Simulation summary

| compound | symmetry | method | remark | net moment [μB/atom] |
|---|---|---|---|---|
| CrTiNbN₃ | P3m1 | GGA-PBE | doubtful | 0.37 |